rVV10 run on Au2Ni3 (I4/mmm), at 3 GPa finished: calculated band-gap energy = 0.00 eV
hybrid DFT (HSE06) run on rhombohedral Zn3Ga (R-3m, rhombohedral) finished: calculated band-gap energy = 0.00 eV
hybrid DFT (HSE06) run on rhombohedral ordered Sc0.25In0.5Al0.25N (R3m, rhombohedral), (0001) in-plane biaxial strain of +2% finished: calculated band-gap energy = 2.57 eV
HISS run on tetragonal Mo2Ge (I4/mmm, tetragonal) finished: calculated band-gap energy = 0.00 eV
DFT (PBEsol) run on orthorhombic ordered BaSe0.25Te0.75 (Cmmm, orthorhombic) finished: calculated band-gap energy = 1.48 eV
optPBE-vdW run on tetragonal ordered Hf0.5Ti0.5Au (P4mm, tetragonal), (001) in-plane biaxial strain of -2.25% finished: calculated band-gap energy = 0.00 eV
hybrid DFT (HSE06) run on MgCdZnTeSe2 (Pm) finished: calculated band-gap energy = 1.98 eV
hybrid DFT (HSE06) run on BeAg2SnTe4 (I-4) finished: calculated band-gap energy = 1.18 eV
DFT-LDA run on orthorhombic MoRh2 (Immm, orthorhombic) finished: calculated band-gap energy = 0.00 eV; vs experiment: MoRh2 (ε, hexagonal, P63/mmc): band gap 0 eV (a metal, no gap)
hybrid DFT (HSE06) run on TaNi2Ag (P4/mmm) finished: calculated band-gap energy = 0.00 eV
r²SCAN+rVV10 run on Sr2NiCuSb2 (P-6m2), -2.4% biaxial strain in the (0001) plane finished: calculated band-gap energy = 0.00 eV
r²SCAN+D3(BJ) run on rhombohedral InS (R3m, rhombohedral) finished: calculated band-gap energy = 1.27 eV; vs experiment: InS (orthorhombic, Pnnm): band gap 1.9 eV
hybrid DFT (HSE06) run on SrRhZn (Imma) finished: calculated band-gap energy = 0.00 eV
DFT (r2SCAN) run on trigonal TiSiC2 (P3m1, trigonal), uniaxial [0001] strain of -3% finished: calculated band-gap energy = 1.26 eV
HISS run on HfZr3Pt2 (P4mm) finished: calculated band-gap energy = 0.00 eV
DFT (PBEsol) run on Li3PS4 (I-43m) finished: calculated band-gap energy = 1.77 eV
DFT (PBEsol) run on W2TaMo3 (Cmm2) finished: calculated band-gap energy = 0.00 eV
HSEsol run on tetragonal TaMo4 (I4/m, tetragonal), (001) in-plane biaxial strain of +3.6% finished: calculated band-gap energy = 0.00 eV
hybrid DFT (HSE06) run on tetragonal ordered Mg0.25Cd0.25Zn0.5Te (I-42m, tetragonal) finished: calculated band-gap energy = 2.16 eV
WC run on orthorhombic B3N2P (Imm2, orthorhombic), (100) in-plane biaxial strain of -0.5% finished: calculated band-gap energy = 0.72 eV
hybrid DFT (HSE06) run on YZr2Rh (P4mm) (remark: doubtful: it relaxed to a cell whose proportions differ from the given one's by over 8%) finished: calculated band-gap energy = 0.00 eV
DD-r²SCANH run on orthorhombic SrPb4Se2S3 (Immm, orthorhombic) finished: calculated band-gap energy = 1.54 eV
DD-RSH-CAM run on orthorhombic ordered Hg0.5Zn0.5S (Pmn21, orthorhombic) finished: calculated band-gap energy = 1.84 eV
hybrid DFT (HSE06) run on CdTi4SnC2 (P-6m2) finished: calculated band-gap energy = 0.00 eV
hybrid DFT (HSE06) run on TiNb2Cr (P4/mmm) finished: calculated band-gap energy = 0.00 eV
r²SCAN+SOC run on hexagonal BaTiAs2 (P63/mmc, hexagonal) finished: calculated band-gap energy = 0.00 eV
hybrid DFT (HSE06) run on orthorhombic CaCdCu4O6 (Pmm2, orthorhombic), (100) in-plane biaxial strain of -1.5% finished: calculated band-gap energy = 0.00 eV
hybrid DFT (HSE06) run on orthorhombic NbV3C4 (Pmmm, orthorhombic) finished: calculated band-gap energy = 0.00 eV
HSEsol run on monoclinic ordered Mg0.25Cd0.75Te0.25S0.75 (Cm, monoclinic) finished: calculated band-gap energy = 2.19 eV
DD-r²SCANH run on orthorhombic SiH3I (Pmn21, orthorhombic), at p = 1.5 GPa finished: calculated band-gap energy = 5.35 eV
r²SCAN+D3(BJ) run on monoclinic In2S3 (C2/m, monoclinic) finished: calculated band-gap energy = 1.10 eV; vs experiment: In2S3 (β, I41/amd): band gap 2.0 eV (direct)
GFN1-xTB (tight binding) run on B5N4P (I-4), +2.4% uniaxial strain along [001] finished: calculated band-gap energy = 5.67 eV